At the rev-vdW-DF2 level, Sb2TeSe2 in C2/m, no. 12 shows a computed band gap Eg of 0.15 eV. According to r²SCAN, the (001) face of CaNi4P3 in P4/mmm, no. 123 (NM calculation) has a WF of 2.07 eV.